1. CH₃NH₂(ads) → CH₃(ads) + NH₂(ads) on Mo(321): rev-vdW-DF2 (remark: not checked against measurements) ΔE_rxn (species adsorbed separately) -1.75 eV
2. clean ruthenium (0001) surface, reaction [C2H5S]* + HfCl4 → Cl* + [C2H5S]HfCl3 at a full inhibitor layer of ethanethiol (bound by EtSH → C2H5S* + ½ H2; 6.3 per nm²), less one molecule per cell,, surface cell area 1.57 nm²: rev-vdW-DF2//r2SCAN+rVV10 (remark: not checked against measurements) ΔE, separated reactants → separated products 1.27 eV